When Co5Al (C2/m, No. 12) is calculated with r2SCAN + spin-orbit coupling, the magnetocrystalline anisotropy constant is 0.33 MJ/m³, the MCA energy is 0.028 meV per magnetic atom, the anisotropy field is 0.54 T, the magnetic hardness parameter √(K/(μ₀M_s²)) is 0.42 and the upper limit of the energy product is 422 kJ/m³.
When Ba6PdAs2 (C2/m) is calculated with r2SCAN+rVV10, the heat of formation is -0.84 eV atom⁻¹.
We ran HSE06 hybrid DFT on the Hf–Sr complex (Hf_Al–Sr_La) in rhombohedral lanthanum aluminium oxide (R-3c, No. 167) (remark: shallow levels aren't counted) and found that its highest thermodynamically stable charge state is 2 e and its lowest stable q is 0 e.
When holes in Heusler LiAg2In is calculated with HSE06 + spin-orbit coupling, the thermoelectric power at 600 K and a carrier density of 1e+18 cm⁻³ is 1 μV K⁻¹, the thermoelectric power at 600 K and a carrier density of 1e+19 cm⁻³ is 1 μV K⁻¹, the thermoelectric power at 600 K and a carrier density of 1e+20 cm⁻³ is 1 μV K⁻¹ and the thermoelectric power at 600 K and a carrier density of 1e+21 cm⁻³ is 0 μV K⁻¹.
When ZnO (P63mc) is calculated with r2SCAN + spin-orbit coupling (remark: The undoped crystal's own electrons and holes change the coefficient by 10 μV/K or more up to 10¹⁸ per cm³ at 900 K, and the second set's often at heavier doping and lower temperature too. Those values hang on the gap, and on giving electrons and holes the same relaxation time. r2SCAN usually makes a gap too narrow. HSE06 gives these bands a gap of 2.45 eV), the σ/τ at zero doping and T = 600 K is 8.8e-05 ×10¹⁸ per Ω m s.
When Hg2PdF4 (Immm, No. 71) is calculated with r2SCAN+rVV10, the Vzz at the Hg nucleus is -29.5 ×10²¹ V/m², the EFG asymmetry parameter η at the Hg site is 0.10, the absolute value of the nuclear quadrupole coupling constant of mercury is 276 MHz and the maximum mercury nuclear quadrupole resonance (NQR) frequency is 138 MHz.
When V14MoRu (P4/mmm, No. 123) is calculated with r2SCAN meta-GGA, the universal elastic anisotropy index is 0.97.
We ran r2SCAN with HSE06 band edges on an O interstitial (O_i) in MgTi2O2(PO4)2 (P2_1/c, No. 14) and found that its (+/2+) defect level above the top of the valence band is 1.21 eV.